DFT results

Crystal, Functional, Remark, Result
Ge–Se glass (36 at.% Ge and 64 at.% Se), r2SCAN+rVV10, a learned potential made the glass, mean Born charge of Ge 2.29 e; mean Born charge of Se -1.29 e
"Si0.551C0.449:H glass (11 at.% H, mass density 2.428 g cm⁻³)", r2SCAN+rVV10, a learned potential made the glass, mean Born charge of C -2.67 e; mean Born charge of H -0.59 e; mean Born charge of Si 2.32 e